Crystal & Symmetry & Case & Theory & Result & observed \\
\hline
LaY2ScO6 & Cm & - & DFT (PBE) & crystallographic density D_x 5.350 g/cm3; nearest-neighbor distance averaged over all atoms 2.199 Å; unit-cell edge length a 13.45 Å; unit cell dimension b 3.491 Å; cell parameter along the c axis 6.715 Å; β (conventional cell) 115.7 deg & - \\
lithium tungsten oxide (Li₄WO₄) & I4/mmm & - & DFT (LDA) & crystallographic density D_x 5.002 g/cm3; nearest-neighbor distance averaged over all atoms 1.902 Å; unit-cell edge length a 6.765 Å; cell parameter along the c axis 3.999 Å; average nearest-neighbor distance at the 6-coordinate Li site 2.162 Å & - \\
yttrium aluminum nitride (YAlN₂) & C2/m & - & DFT (r2SCAN) & crystallographic density D_x 4.815 g/cm3; nearest-neighbor distance averaged over all atoms 2.029 Å; unit-cell edge length a 16.84 Å; unit cell dimension b 3.219 Å; cell parameter along the c axis 5.668 Å; β (conventional cell) 104.2 deg & - \\
gold sulfide (Au₈S) & Immm & - & DFT (PBEsol) & crystallographic density D_x 15.82 g/cm3; nearest-neighbor distance averaged over all atoms 2.510 Å; unit-cell edge length a 5.799 Å; unit cell dimension b 7.316 Å; cell parameter along the c axis 7.954 Å; average distance from the Au site to the atoms in its nearest-neighbour shell 2.878 Å & - \\
HfSnSi₂O₈ & I4̄m2 & - & DFT (PBE) & crystallographic density D_x 6.002 g/cm3; nearest-neighbor distance averaged over all atoms 1.731 Å; unit-cell edge length a 6.626 Å; cell parameter along the c axis 6.066 Å; average nearest-neighbor distance at the 8-coordinate Sn site 2.211 Å & - \\
cubic calcium titanium oxide & Pm3̄m & - & DFT (LDA) & crystallographic density D_x 4.082 g/cm3; nearest-neighbor distance averaged over all atoms 2.063 Å; unit-cell edge length a 3.810 Å; average nearest-neighbor distance at the 12-coordinate Ca site 2.694 Å & a = 3.81 Å (E2_1 (perovskite type)); CaTiO3 (Pnma): density = 4 g/cm³ \\
cesium lithium manganese oxide (CsLiMn₃O₆) & C2 & - & DFT (PBEsol) & crystallographic density D_x 4.720 g/cm3; nearest-neighbor distance averaged over all atoms 1.976 Å; unit-cell edge length a 5.578 Å; unit cell dimension b 8.385 Å; cell parameter along the c axis 6.130 Å; β (conventional cell) 100.5 deg & - \\
CdZn5As4 & P-42m & - & DFT (PBEsol) & crystallographic density D_x 5.880 g/cm3; nearest-neighbor distance averaged over all atoms 2.532 Å; unit-cell edge length a 6.006 Å; cell parameter along the c axis 5.787 Å; average nearest-neighbor distance at the 6-coordinate As site 2.571 Å & - \\
MoTi₂Al intermetallic & Fm3̄m & - & DFT (LDA) & crystallographic density D_x 6.003 g/cm3; nearest-neighbor distance averaged over all atoms 2.698 Å; unit-cell edge length a 6.231 Å; average nearest-neighbor distance at the 8-coordinate Ti site 2.698 Å & - \\
TiMoAl₆ intermetallic & Cmmm & - & DFT (r2SCAN) & crystallographic density D_x 4.197 g/cm3; nearest-neighbor distance averaged over all atoms 2.679 Å; unit-cell edge length a 5.361 Å; unit cell dimension b 8.411 Å; cell parameter along the c axis 5.364 Å; average nearest-neighbor distance at the 12-coordinate Mo site 2.782 Å & - \\
GePb₄C₄Sn & Imm2 & - & DFT (PBEsol) & crystallographic density D_x 8.772 g/cm3; nearest-neighbor distance averaged over all atoms 2.317 Å; unit-cell edge length a 3.758 Å; unit cell dimension b 3.767 Å; cell parameter along the c axis 28.57 Å; average distance from the Pb site to the atoms in its nearest-neighbour shell 2.303 Å & - \\
ZrGe₂SiO₈ & Cmmm & - & DFT (LDA) & crystallographic density D_x 5.674 g/cm3; nearest-neighbor distance averaged over all atoms 1.849 Å & - \\
iridium germanide (Ir₃Ge₇) & Im3̄m & uniaxial strain ∥ [001]: +1% & DFT (r2SCAN) & crystallographic density D_x 10.86 g/cm3; nearest-neighbor distance averaged over all atoms 2.543 Å; minimum first-shell coordination distance d_min of Ge 2.500 Å; distance from Ge to its farthest first-shell neighbor 2.605 Å; average lateral strain -0.248 % & - \\
iridium & Im3̄m & - & DFT (PBEsol) & crystallographic density D_x 21.84 g/cm3; nearest-neighbor distance averaged over all atoms 2.668 Å; unit-cell edge length a 3.080 Å; shortest distance between iridium and a neighbouring atom 2.668 Å & Ir (fcc, Fm-3m): density = 22.4 g/cm³ (293 K) \\
tungsten molybdenum oxide (WMoO₅) & I4mm & - & DFT (r2SCAN) & crystallographic density D_x 4.825 g/cm3; nearest-neighbor distance averaged over all atoms 1.870 Å; unit-cell edge length a 5.236 Å; cell parameter along the c axis 9.034 Å; average nearest-neighbor distance at the 5-coordinate W site 1.879 Å & - \\
GeTiCSn & P3m1 & - & DFT (PBEsol) & crystallographic density D_x 5.742 g/cm3; nearest-neighbor distance averaged over all atoms 2.180 Å; unit-cell edge length a 3.375 Å; cell parameter along the c axis 7.366 Å; average distance from the Ti site to the atoms in its nearest-neighbour shell 1.958 Å & - \\
lead tin selenide (PbSn₄Se₅) & I4/mmm & - & DFT (PBEsol) & crystallographic density D_x 6.718 g/cm3; nearest-neighbor distance averaged over all atoms 2.962 Å; unit-cell edge length a 4.222 Å; cell parameter along the c axis 29.87 Å; average nearest-neighbor distance at the 6-coordinate Se site 2.986 Å & - \\
Ta₃Al intermetallic & Pm3̄n & - & DFT (PBEsol) & crystallographic density D_x 13.86 g/cm3; nearest-neighbor distance averaged over all atoms 2.651 Å; unit-cell edge length a 5.149 Å; average nearest-neighbor distance at the 14-coordinate Ta site 2.992 Å & - \\
NbSi₂CGe₂ & P3m1 & - & DFT (PBEsol) & crystallographic density D_x 5.493 g/cm3; nearest-neighbor distance averaged over all atoms 2.189 Å; unit-cell edge length a 3.084 Å; cell parameter along the c axis 11.24 Å; average nearest-neighbor distance at the 10-coordinate Nb site 2.911 Å & - \\
rock-salt lead(II) telluride & - & - & DFT (PBEsol) & crystallographic density D_x 8.370 g/cm3; nearest-neighbor distance averaged over all atoms 3.214 Å; unit-cell edge length a 6.429 Å; average nearest-neighbor distance at the 6-coordinate Pb site 3.214 Å & density = 8219 kg/m³, or 8.219 g/cm³ (cubic, 300 K), a = 6.452 Å (cubic, 298 K) \\
NaTaO3 & R3c & - & DFT (PBEsol) & crystallographic density D_x 7.058 g/cm3; nearest-neighbor distance averaged over all atoms 2.039 Å; unit-cell edge length a 5.492 Å; cell parameter along the c axis 13.61 Å; average nearest-neighbor distance at the 6-coordinate Na site 2.537 Å & NaTaO3 (Pnma): density = 7.127 g/cm³ (single crystal) \\
HfMoO5 & Amm2 & - & DFT (PBE) & crystallographic density D_x 5.844 g/cm3; nearest-neighbor distance averaged over all atoms 1.912 Å; unit-cell edge length a 3.847 Å; unit cell dimension b 3.867 Å; cell parameter along the c axis 13.54 Å; average nearest-neighbor distance at the 6-coordinate Hf site 2.113 Å & - \\
Be₁₂Ta intermetallic & I4/mmm & - & DFT (PBEsol) & crystallographic density D_x 4.277 g/cm3; nearest-neighbor distance averaged over all atoms 2.164 Å; unit-cell edge length a 7.299 Å; cell parameter along the c axis 4.214 Å; average nearest-neighbor distance at the 20-coordinate Ta site 2.679 Å & density = 4.18 g/cm³ (X-ray density), a = 7.322, c = 4.247 Å (ThMn12 type, X-ray diffraction) \\
boron nitride & P6̄m2 & initially WC-type & rev-vdW-DF2 & crystallographic density D_x 3.488 g/cm3; nearest-neighbor distance averaged over all atoms 1.812 Å; unit-cell edge length a 2.472 Å; cell parameter along the c axis 2.233 Å; shortest distance between boron and a neighbouring atom 1.812 Å & BN (zincblende, F-43m): density = 3.49 g/cm³ (ceramic, sintered compact) \\